With transition-state theory on rev-vdW-DF2//r2SCAN+rVV10 (no better than guessing on published processes), we obtain for the initial uptake of (cyclopentadienyl)tris(dimethylamido)hafnium after the inhibitor C6H6 (100 Pa; a full layer wherever it stays) on bare Ru(0001) versus amorphous HfO2 with 6.7 OH per nm² (precursor at 10 Pa) (remark: this method missed its lab check on sticking probabilities; first steps on ideal surfaces, not a film's selectivity; one patch of a glass that a learned potential made; this approach missed its lab check on selectivity; uptake on Ru(0001) is rough) a base-10 logarithm of the uptake rate on Ru(0001) relative to HfO$_{2}$ at 150 °C of -22.1. Calculations on Cu on N's site in Ta4N5 (space group I4/m) (the lowest of the inequivalent sites) with r²SCAN (remark: not checked against measurements) yield a defect formation energy of dissolved Cu, chemical potentials set by bulk Cu and N$_{2}$ of 3.88 eV. Calculations on H in a subsurface interstitial site of stepped Mo(321) (1.8 H atoms/nm², most stable site 2.15 to 4.3 Å deep) with r2SCAN+rVV10 on rescaled rev-vdW-DF2 geometries (remark: the same calculation in rev-vdW-DF2 missed its lab check on pure metals) yield an absorption energy per H atom with respect to H$_{2}$ gas (negative when exothermic) of 0.51 eV and an energy referenced to hydrogen adsorbed on the surface of 1.39 eV. With rev-vdW-DF2//r2SCAN+rVV10, we obtain for the reaction O-[C3H9Si]* + Hf(NMe2)4 → O-Hf(NMe2)3* + [C3H9Si]NMe2 (Hf(NMe2)4 = tetrakis(dimethylamido)hafnium) at a full inhibitor layer of hexamethyldisilazane (bound by SiMe3(NHSiMe3) + H* → SiC3H9* + SiC3H11N; 2.5 per nm²) on a-HfO$_{2}$ (6.7 OH/nm²) (1.19 nm² cell) (remark: not checked against measurements; one patch of a glass that a learned potential made; other bonds change too) a ΔE, separated reactants → adsorbed products of -0.09 eV and an energy of the separated products relative to the separated reactants of -0.12 eV. With PBEsol on r2SCAN+rVV10 geometries, we obtain for a substrate-free Hf$_{0.5}$Zr$_{0.5}$O$_{2}$ film with a thickness of 6 cation layers, cut parallel to the (010) plane of the polar Pca21 crystal (polar axis c, Hf and Zr in alternate planes, with 3 H2O taken up on each face per 27 Å² cell) (remark: not checked against measurements) a ΔE vs. bulk m-phase (P21/c) and free H$_{2}$O at 0 K of -85.6 meV per cation and a ΔE$_{bulk}$ of the parent phase relative to the m-phase (P21/c) of 55.2 meV per cation. Calculations on a Si atom (bonded to 3 H and N, and to Si and Ti of the surface) of intact adsorbed trisilylamine on bare, unpassivated (001) surface of the C54 polymorph of TiSi$_{2}$ (coverage 0.64 per nm²) with RPBE ΔSCF on r2SCAN+rVV10 geometries (remark: its lab check passed, but had no case like this; the thin slab distorts; the surface is metastable, as it has a lower form; at best metastable, as a reacted form is lower; a bond of the surface opens) yield a Si 2p3/2 binding energy (referenced to the Fermi level, calibrated to one measured line) of 100.58 eV and a Si 2p3/2 CLS relative to the substrate component of 1.50 eV. With r2SCAN+rVV10, we obtain for the reaction O-H* + Si2H6 → O-SiH3* + SiH4 on methylated amorphous SiO2 (a model of SiOCH), with 2.8 Si-CH3 and 1.4 OH per nm² (1.45 nm² cell) (remark: this method missed its lab check on barriers; one patch of a glass that a learned potential made; the slab may have a lower form) a barrier height measured from the adsorbed state of 1.80 eV and a TS energy relative to separated reactants of 1.40 eV. Calculations on one Bi atom on free-standing pristine monolayer 1T-SnS2 (where it lands) with r2SCAN+rVV10 (remark: the spin state depends on the k-mesh) yield a local magnetic moment on the Bi atom from Hirshfeld partitioning of 0.04 Bohr magnetons and a total magnetic moment of 1 Bohr magnetons. With harmonic transition-state theory on r2SCAN+rVV10//rev-vdW-DF2, we obtain for *SiI$_{3}$ → *SiI$_{2}$ + *I on t-MoSi$_{2}$(112) (tetragonal phase, Si-terminated) (remark: the same calculation in rev-vdW-DF2 missed its lab check on barriers; a pose with a barely broken bond is lower) a log₁₀(k_−1/s⁻¹), reverse step, per site with θ = 1 for each reacting adsorbate, T = 300 °C of 4.7. Calculations on a recoiling Si atom in Si (space group Fd-3m) (bonded to 4 Si, 144-atom cell at 0 K, kicked about 3° off [-3-1-1], 57° from pointing at a bonded neighbour, on a line that passes 0.2 Å from the Si atom 4.5 Å ahead, one trajectory after a recoil of 22.6 eV) with RPBE on r2SCAN geometries (remark: not checked against measurements) yield a maximum potential energy along the trajectory relative to the perfect crystal of 16.56 eV. With r2SCAN-D4//ωB97X-D3(BJ), we obtain for the vapor-phase ligand metathesis of HfI$_{4}$ with SiH$_{2}$Cl$_{2}$ giving HfClI$_{3}$ and SiH$_{2}$ClI (remark: not checked against measurements) a ΔH$_{rxn}$ at 298 K of -0.6 kJ/mol. With r2SCAN+rVV10 on rescaled rev-vdW-DF2 geometries, we obtain for outdiffusion of nitrogen at the RuAl(100) surface with Al termination (1.4 N atoms/nm², from its most stable site up to 2.15 Å deep to that on the surface) (remark: not checked against measurements) an energy barrier for the entire pathway, neglecting zero-point vibrational energy of 1.19 eV. Calculations on a Ga atom (bonded to 4 O; 3.04 Å from the defect) at an O vacancy holding two H (charge +2; as one H on metal and a hydroxyl; the missing O was bonded to 2 Ga and 1 Zn; nearest metals Ga at 1.7 Å, Ga at 1.9 Å, In at 4.0 Å, Ga at 4.0 Å and Zn at 4.2 Å) in amorphous InGaZnO$_{4}$ with a low mass density of 5.24 g cm⁻³ with r²SCAN (remark: such values missed their lab check; a learned potential made the glass) yield a quadrupole interaction constant C_Q of the ⁷¹Ga nucleus of -31.5 MHz and a quadrupolar asymmetry parameter η$_{Q}$ of 0.39. With HSE06, we obtain for Sn incorporated on the S sublattice (Sn$_{\mathrm{S}}$) in CdI2-type HfS$_{2}$ a charge-state transition level (2+/0) referenced to the VBM of 1.44 eV and a charge-state transition level (2+/0) under the CBM of 0.40 eV. With RPBE//rev-vdW-DF2, we obtain for the elementary step SiHOH* + * → OH* + SiH* on W(110) a forward barrier E$_{a}$,fwd, referenced to the adsorbed reactant of 0.82 eV. With r2SCAN+rVV10//rev-vdW-DF2, we obtain for CH$_{3}$N(CH$_{2}$)CH$_{2}$CN(CH$_{3}$)CH$_{3}$ adsorbed on the Ni(111) surface (remark: the same calculation in rev-vdW-DF2 missed its lab check) a formation energy E$_{f}$ with respect to gaseous CH$_{4}$, NH$_{3}$ and H$_{2}$ of 5.82 eV. With LC-ωPBE-D3(BJ)/SMD//B3LYP-D4, we obtain for the wet chemical oxidation of the In-P bond in InP (cluster model In(OH)$_{2}$(H$_{2}$O)-PH$_{2}$) by aqueous H$_{2}$O$_{2}$ (3 further explicit waters, etchant at 1 mol/L, multistep oxidation) (remark: this method missed its lab check; includes the metal's uptake of water; the metal may hold too few waters) a complexation free energy at 25 °C (reactant complex minus separated reactants) of -13.6 kJ/mol, a Gibbs energy of the first transition state relative to the separated reactants (P-O forms, O-O breaks and 2 H transfers, 25 °C) of 131.4 kJ/mol, a Gibbs energy of the first intermediate relative to the separated reactants (with the bond whole and no new group other than water on the metal after the oxidant has split, 25 °C) of -309.8 kJ/mol, a Gibbs energy of the second intermediate relative to the separated reactants (with the bond whole and no new group other than water on the metal after the oxidant has split, 25 °C) of -336.5 kJ/mol, a free energy of the In–O bond-forming transition state TS3 relative to the isolated reactants at 25 °C of -317.9 kJ/mol and a Gibbs energy of the third intermediate relative to the separated reactants (with the bond whole and a new group other than water on the metal after the oxidant has split, 25 °C) of -337.1 kJ/mol. Calculations on CuIrB (space group Fdd2, No. 43) (r2SCAN structure, axes c < a < b) with PBEsol + Boltzmann transport with a constant mean free path (remark: the same calculation in r2SCAN missed its lab check) yield an ordinary low-field Hall coefficient R$_{H}$ for B ∥ a at 295 K (negative for electrons) of 2.69 ×10⁻¹⁰ m³/C, a normal Hall coefficient at 295 K (low field along b, negative for n-type conduction) of -0.971 ×10⁻¹⁰ m³/C, an initial slope dρ_H/dB of the ordinary Hall resistivity at 295 K for B ∥ c (negative if electron-like) of 9.56 ×10⁻¹⁰ m³/C and an orientationally averaged weak-field ordinary Hall coefficient at 295 K of 3.76 ×10⁻¹⁰ m³/C. With RPBE//r2SCAN+rVV10, we obtain for the reaction SiH3(g) + H* → SiH4(g) (abstraction by a radical) at a surface Si atom at a step's edge on H-covered 4H-SiC(000$\bar{1}$) surface with steps one bilayer high (2.62 nm² cell) (remark: r2SCAN+rVV10 missed its lab check on barriers; a barrierless path may exist) a ΔE‡ (from the adsorbed state) of 0.12 eV, a transition state energy with respect to the isolated reactants of 0.21 eV, a reverse activation energy from the adsorbed products of 0.31 eV and a maximum uphill energy along the full pathway through desorption, from any state to any later one of 0.21 eV. Calculations on the vapor-phase elimination of atomic I from RuI(CO) to give Ru(CO) with B2GP-PLYP-D3(BJ)//ωB97X-D3(BJ) (remark: not checked against measurements; includes a large, rough spin-orbit shift; a ground state's spin is unsure) yield a 0 K bond dissociation energy of 2.39 eV. Calculations on the reaction [C4H9S]* + Ru(tmm)(CO)3 → [C4H9S]Ru(tmm)(CO)2* + CO (Ru(tmm)(CO)3 = tricarbonyl(trimethylenemethane)ruthenium) at a full inhibitor layer of butanethiol (bound by BuSH → C4H9S* + ½ H2; 5.4 per nm²), less one molecule per cell, on clean platinum (111) surface (1.67 nm² cell, gas at 10 Pa) with transition-state theory on rev-vdW-DF2//r2SCAN+rVV10 (remark: not checked against measurements; from a constrained structure, not a true saddle; the true top may be higher; with estimated vibrations) yield a log10 of the net turnover frequency in s⁻¹ at 150 °C, neglecting competing reactions of -28.0, a log10 of the net turnover frequency in s⁻¹ at 250 °C, neglecting competing reactions of -23.1 and a log10 of the net turnover frequency in s⁻¹ at 350 °C, neglecting competing reactions of -19.6. Calculations on the gas-phase dissociation 1-C6H12 → CH3CH2CH2CHCHCH2 + H (parent molecule: 1-hexene) with B2GP-PLYP-D3(BJ)//ωB97X-D3(BJ) (remark: not checked against measurements) yield a 0 K bond dissociation energy of 3.51 eV. Calculations on Zr(NMe2)4 adsorbed on Ge(100)-(2×1), with one H on each dimer atom (coverage 0.78 per nm², intact) with ωB97M-V//r2SCAN+rVV10 (remark: not checked against measurements) yield an adsorbate binding energy E$_{b}$ (more negative = stronger binding) of -0.82 eV. Calculations on F interstitial in amorphous In-Ga-Zn-O (In:Ga:Zn = 3:1:2) (charge -1, as a fluoride ion, with F bonded to Ga at 2.06 Å, In at 2.07 Å, Zn at 2.35 Å) with r²SCAN (remark: a learned potential made the glass) yield a highest defect-mode frequency in the harmonic, fixed-host approximation of 494 cm⁻¹ and a Bader charge on that F atom of -0.81 e. With LAK, we obtain for Pt$_{2}$Si (space group I4/mmm, No. 139) (r2SCAN structure) a ρ₀λ product along a (constant mean free path approximation) of 17.1 ×10⁻¹⁶ Ω m², a ρλ along the c axis at constant λ of 6.31 ×10⁻¹⁶ Ω m² and a resistivity scaling figure of merit ρλ (constant-λ approximation, from orientation-averaged σ) of 10.9 ×10⁻¹⁶ Ω m². With HSE06, we obtain for a Si vacancy near the interface of SiO2 on the polar faces of 4H-SiC (model 4) (3.8 Å into the 4H-SiC from interface 2, the C face, (000-1), of 4H-SiC against SiO2, at a site bonded to 4 C) (remark: one site in one model; shallow levels aren't counted; the defect moves or rebonds away from this site) a stable charge state at the VBM of 4H-SiC of 2 e and a most stable charge state when E$_{F}$ lies at the CBM of 4H-SiC of -3 e. Calculations on the reaction Ni* + Cl* + H2O(g) → Ni(OH)* + HCl(g) at a top Ni atom (originally bonded to 5 Cl) on (10$\bar{1}$4) NiCl$_{2}$ (1.44 nm² cell) with HSE06-D3(BJ)//r2SCAN+rVV10 (remark: not checked against measurements) yield a reaction energy of ligand uptake of 0.41 eV. Calculations on the intermediate in the aqueous cleavage of the Si-O bond of Si(OH)3-OSi(OH)3 (a cluster model of SiO2) by acid hydrolysis with H3O⁺ (3 further explicit waters, etchant at 1 mol/L, associative path; at this point: adduct) with B3LYP-D4/C-PCM yield a Si–O_LG distance (LG: leaving group) of 1.910 Å. With HSE06, we obtain for Ga incorporated on the Si sublattice (Ga$_{\mathrm{Si}}$) in β-Si$_{3}$N$_{4}$ (charge 0, spin 1/2, about Cs symmetry, nucleus: Si with 4 N at 1.73 to 1.74 Å, 3.35 Å from the atom with the most spin, mean of 4 alike) a spin density integrated over the atom's Voronoi cell of 0.000 electrons, a l = 1 component of the spin population in the atom's PAW sphere of -0.001 electrons and a d-projected spin magnetization within the atom's PAW sphere of 0.001 electrons. With PBEsol, we obtain for non-polar orthorhombic (Pbcn) HfO2 with Sc on 6.25% of the cation sites, compensating vacancies on 1.56% of the O sites and uncompensated vacancies on 1.56% of the O sites (stress-free, one quasi-random Hf30Sc2O62 cell) (remark: not checked against measurements) an E − E_Pca2_1 of 86.5 meV per formula unit. Calculations on the reaction RuCp2* → Ru(Cp)* + (Cp)* on Ru(0001) precovered with 5.0 O per nm² (1.59 nm² cell) with harmonic transition-state theory on RPBE//rev-vdW-DF2 (remark: DFT didn't follow the whole path; may be too fast, as any rise to the separated fragments isn't counted) yield a log10(reaction probability per collision from the gas) at 300 °C, site blocking by the layer ignored of -23.3. With ωB97M-V//ωB97X-D3(BJ), we obtain for the gas-phase dissociation LaCl2(OMe)⁻ → LaCl(OMe) + Cl⁻ (remark: not checked against measurements) a dissociation energy (T = 0 K) of 2.74 eV.